La3AgIn2Se8 (space group I-42d) by r2SCAN meta-GGA => magnetic moment 0.00 μB/atom
Si2B7P7 (space group R3m) by r2SCAN meta-GGA => magnetic moment 0.00 μB/atom